Computed values

r2SCAN on HSE06 geometries run on diamond cubic silicon (Fd-3m), substitutional Mn, S = 1 center with charge +1, pseudo-T_d symmetry (remark: may be spin-contaminated) finished: total net spin on manganese atoms = 3.70 electrons, total net spin on silicon atoms = -1.70 electrons